Task: estimate the HSE06-D3(BJ) on r2SCAN+rVV10 geometries result for a parallel bilayer of GaSe-type AlSe on HfSe2 sliding from AbC AbbA to AbC BccB stacking (registry given bottom first, anions in caps, strained to a shared lattice constant a) (remark: not checked against measurements).
Answer: change in the electrostatic potential step (vacuum above minus below) -48.2 mV and switchable 2D polarization (half the magnitude of the change in the vertical dipole per area) 0.213 pC/m

Q: What does rev-vdW-DF2 give for an ordered monolayer of the silanetriol C10H7F17O3Si (O-H* + R-Si(OH)3 → O-Si(OH)2R* + H2O, R = 1H,1H,2H,2H-perfluorodecyl) on Si(111), with one OH on each top Si atom (areal density 3.13 nm⁻², 2-molecule supercell) (remark: the silanes aren't cross-linked)?
A: The number of gauche bonds in the tails is 0 per cell, the mean number of bonds to the surface is 1 per molecule and the mean bond length from the molecule's Si to the surface's O is 1.63 Å.

Q: What does DD-PBE0 on HSE06 geometries give for the complex formed by nitrogen replacing oxygen and hydrogen in an interstitial position (N_{O}–Hᵢ) in alpha-quartz germanium(IV) oxide (charge +1, spin 1/2, about C1 symmetry, nucleus: H with 1 N at 1.04 Å, part of the defect, 1.04 Å from the atom with the most spin)?
A: The isotropic ¹H hyperfine coupling a is -63.3 MHz, the axial ¹H hyperfine coupling b (A∥ = a + 2b) is 30.2 MHz and the net spin on the atom (in its Voronoi cell) is 0.051 electrons.

Q: What does B3LYP-D4/C-PCM give for the first transition state in the aqueous cleavage of the Si-O bond of SiF3-OHf(OH)3 (a cluster model of a silicate of Hf) by HF with H3O⁺ (3 further explicit waters, etchant at 1 mol/L, its parts already together, associative path; at this point: Si-F forms)?
A: The Si-O distance (bond to the leaving group) is 1.584 Å, the magnitude of the imaginary frequency is 96 cm-1, the Si-F distance (forming bond) is 2.406 Å and the angle between the forming bond and the bond to the leaving group is 83 degrees.

Q: What does HSE06//r2SCAN+rVV10 give for the reaction HBr(g) → HBr(surface, split or whole) on surface of amorphous Al₂O₃, initially clean, with HBr adsorbed at an areal density of 2.7 nm⁻² (1.11 nm² surface cell) (remark: not checked against measurements; a rebuilt layer, which a real surface needn't reach; one patch of a glass that a learned potential made)?
A: The mean reaction energy (from zero up to this coverage) is -1.76 eV and the mean reaction energy (from 0.9 per nm² up to this coverage) is -1.48 eV.

Task: estimate the LAK on r2SCAN geometries result for an O atom (bonded to 3 In and 1 Zn; 3.51 Å from the defect) at interstitial H (charge -1; as a hydroxyl; nearest metals In at 2.4 Å, In at 2.5 Å, Zn at 2.6 Å, In at 2.7 Å and In at 2.8 Å) in non-crystalline In-Zn oxide of metal composition In:Zn = 2:1 (remark: such values missed their lab check; a learned potential made the glass; it may ionize in a larger cell; metals trap two of the electrons, and in HSE06 such forms are almost never as stable as charge +1; includes a lasting rearrangement of the glass).
Answer: quadrupole coupling C_Q of ¹⁷O 1.30 MHz

Q: What does rev-vdW-DF2 give for SiHCl₃* dissociation to SiHCl₂* + Cl* on the Ru/Si termination of CsCl-type RuSi(110), Si-precovered at 14.4 nm⁻² (surface cell area 0.97 nm²) (remark: not checked against measurements; the surface itself rearranges)?
A: The reaction energy (each species adsorbed separately) is -0.54 eV.

Q: What does DFT (r2SCAN) give for C on O's site near the interface of amorphous Al2O3 on amorphous In3GaZn2O8 (0.3 Å into the amorphous Al2O3 from interface 1) (remark: one site in one model; one charge is only metastable; includes a wider rearrangement of the stack; an unsure charge correction; the same calculation in HSE06 missed its lab check)?
A: The transition level above valence band of amorphous In3GaZn2O8 (+6/+4) is 1.74 eV.

Q: What does r2SCAN+rVV10 give for the etch step (*N)(*O)2Si(OH) + H2O(g) + H2O(g) → (*N)(*O)Si(OH)2 + *OH + H2O(g) (H2O breaking the Si-O back bond, with a second H2O as the proton's relay) on amorphous Si₂N₂O with surface concentrations [NH₂] = 1.7 nm⁻², [OH] = 3.4 nm⁻² and [NH] = 3.4 nm⁻² (Si center with bond distances of 1.62, 1.63 and 1.63 Å to O and 1.71 Å to N before reaction, 1.63 Å bond cleaved, 1.18 nm² simulation cell) (remark: this method missed its lab check on barriers; a better way to the gas may need less; its edge-sharing tetrahedra may be unusually reactive; one patch of a glass that a learned potential made; one site of one small amorphous model; the surface is metastable, as it has a lower form)?
A: The overall barrier (largest rise from any state to a later one, desorption included) is 1.63 eV.

Task: estimate the DD-RSH-CAM result for palladium replacing arsenic (Pd_{As}) in monoclinic diarsenic triselenide in C2/m (Wyckoff letter i, multiplicity 4, bonded to 3 Se, mean bond length 2.47 Å) (remark: less sure for a partly filled d or f shell; a charge may not be stable; this method missed its lab check).
Answer: transition level above valence band (-2/-3) 0.81 eV and transition level below conduction band (-2/-3) 0.13 eV

Q: What does DD-PBE0 on HSE06 geometries give for the complex formed by yttrium replacing hafnium and hydrogen in an interstitial position (Y_{Hf}–Hᵢ) in o-hafnium(IV) oxide in Pca2₁ (charge -1, spin 1/2, about C1 symmetry, nucleus: O with 2 Hf at 2.01 to 2.04 Å and 1 Y at 2.29 Å, 2.37 Å from the atom with the most spin) (remark: this charge is never the stable one; the electron may be partly the host's own)?
A: The isotropic ¹⁷O hyperfine coupling a is -13.9 MHz, the axial ¹⁷O hyperfine coupling b (A∥ = a + 2b) is -6.59 MHz, the quadrupole coupling eQVzz/h of ¹⁷O is 1.04 MHz and the net spin on the atom (in its Voronoi cell) is 0.040 electrons.

Task: estimate the r2SCAN+rVV10 result for polar orthorhombic (Pca21) ZrO2 with La on 6.25% of the cation sites and compensating vacancies on 1.56% of the O sites (clamped to the polar phase's (001) plane at -3% biaxial strain, in its own lowest orientation, one quasi-random Zr30La2O63 cell).
Answer: effective coordination number of La 6.4, mean bond length of La 2.387 Å, effective coordination number of Zr 6.6, mean bond length of Zr 2.136 Å, effective coordination number of O 3.3 and mean bond length of O 2.139 Å

Q: What does LC-ωPBE-D3(BJ)/SMD//B3LYP-D4 give for the aqueous cleavage of the Ge-Ge bond of GeH(GeH₃)(OH)-GeH₃ (a cluster model of germanium) by F⁻ with NH₄⁺ (microsolvated by 3 additional H2O, c(preassociated etchant) = 1 mol/L, direct path without an adduct) (remark: this method missed its lab check; the change with temperature is unreliable; ωB97M-V's barriers for Ge and SiGe are far above those from measured etch rates)?
A: The log10 of the Eyring rate per bond in s⁻¹ (80 °C, 1 mol/L of preassociated etchant) is -8.7.

Q: What does RPBE-D3(0) on r2SCAN+rVV10 geometries give for one Cl atom on free-standing graphene with a six-atom hole (one ring) whose 6 rim atoms each carry one H (remark: r2SCAN+rVV10 missed the one such barrier measured; partly strain, at r2SCAN+rVV10's lattice constant)?
A: The energy relative to an adatom on the pristine sheet (at the transition state for passing through) is 0.86 eV.

Task: estimate the r2SCAN ΔSCF result for a Ga atom (neighbours O at 1.80, 1.84, 1.84 and 1.89 Å; nearest metal Zn at 2.99 Å) in amorphous mixed oxide of indium, gallium and zinc in the atomic proportions 2:1:2 (pristine structure from quench run 6) (remark: not checked against measurements; a learned potential made the glass).
Answer: core-level Ga 2p binding-energy shift (relative to its element's mean in the defect-free film) 0.03 eV

Task: estimate the RPBE on rescaled r2SCAN geometries result for a free-standing (110) nanofilm (thickness 3.95 nm) of cubic iridium in Fm-3m (number of atomic layers N = 29) (remark: not checked against measurements).
Answer: excess energy over the bulk crystal (0 K) 0.121 eV/atom and excess energy per nominal surface area (0 K) 2.62 J/m²

Task: estimate the RPBE result for In_6/(2×1)-O/W(110) (θ_O = 0.5 ML, O at 3-fold hollow sites) (non-reacted adsorption configuration) (remark: the same calculation in r2SCAN+rVV10 missed its lab check; a larger cell may hold a lower, longer shape; the flat form isn't level).
Answer: energy of the heaped or upright form less the flat-lying form 0.16 eV

Q: What does rev-vdW-DF2 give for an ordered monolayer of the thiol C18H38S (R-SH → RS* + ½ H2, R = octadecyl) on uncoated RuAl(110) substrate (areal density 5.32 nm⁻², 2-molecule supercell) (remark: this kind of calculation missed its lab check; r2SCAN+rVV10's magnetism here may be an artefact)?
A: The monolayer thickness (from the uncoated surface's top atom to the molecules', not counting H) is 22.6 Å.

Task: estimate the PBEsol on HSE06 geometries result for interstitial Pt in zinc-blende GaAs in F-43m (charge +1, spin 1/2, about C1 symmetry, nucleus: As with 1 Pt at 2.36 Å and 3 Ga at 2.44 to 2.75 Å, with the most spin) (remark: the isotropic part lacks core polarization; in a test radical the isotropic part was over 25% off the all-electron value).
Answer: isotropic ⁷⁵As hyperfine coupling a 22.8 MHz and axial ⁷⁵As hyperfine coupling b (A∥ = a + 2b) 101 MHz

Q: What does ωB97M-V//ωB97X-D3(BJ) give for the vapor-phase conversion of CoCl₂ into CoH(CH₃)Cl₂ via CH₄ oxidative addition (remark: this method missed its lab check on transition metals' reaction enthalpies; spin-contaminated; a species has a lower, rearranged form)?
A: The reaction enthalpy at 298 K is 238.0 kJ/mol, the Gibbs energy of reaction at 100 °C and 1 bar is 282.3 kJ/mol, the Gibbs energy of reaction at 200 °C and 1 bar is 293.5 kJ/mol, the Gibbs energy of reaction at 300 °C and 1 bar is 304.3 kJ/mol and the Gibbs energy of reaction at 400 °C and 1 bar is 314.7 kJ/mol.

Task: estimate the DFT (r2SCAN) result for a Si dangling bond (backed by two Si and one O) with added H near the interface of SiO2 on Si(001) under 1.5% biaxial tension (at a depth of 0.8 Å in the Si from interface 2) (remark: one site in one model; shallow levels aren't counted; a lower structure may be missing).
Answer: stable charge across the gap of Si 0.00 e

Task: estimate the TASK result for an O vacancy with 2 Al substituting for 2 neighboring Hf near the a-HfO₂/a-SiO₂ interface (1.2 angstroms inside the HfO₂ (amorphous) from interface 1) (remark: one site in one model; one charge is only metastable; the glass itself may hold the carrier; a nearby site is lower; a lower state of another sort isn't counted; includes a wider rearrangement of the stack; the same calculation in HSE06 missed its lab check).
Answer: transition level above valence band of amorphous HfO2 (0/-1) 5.91 eV

Q: What does r2SCAN-D4/SMD//B3LYP-D4 give for the aqueous-phase reaction of Si(OH)₂F-OH with water that breaks the Si–O bond (3 additional explicit water molecules, pure water, associative pathway, not the lowest one found) (remark: this method missed its lab check; a structure keeps a stray imaginary mode)?
A: The Gibbs energy barrier at 25 °C (largest rise from the reactants or any minimum reached first) is 46.6 kJ/mol.

Task: estimate the DD-PBE0 on HSE06 geometries result for the complex formed by lanthanum replacing zirconium and an oxygen-site vacancy (La_{Zr}–V_{O}) in monoclinic zirconium(IV) oxide (charge 0, spin 1/2, on the O site with 3 Zr at a mean 2.09 Å, about C1 symmetry, nucleus: O with 4 Zr at 2.16 to 2.31 Å, 5.65 Å from the atom with the most spin).
Answer: isotropic ¹⁷O hyperfine coupling a -18.2 MHz, axial ¹⁷O hyperfine coupling b (A∥ = a + 2b) -1.90 MHz, quadrupole coupling eQVzz/h of ¹⁷O -0.93 MHz and net spin on the atom (in its Voronoi cell) 0.015 electrons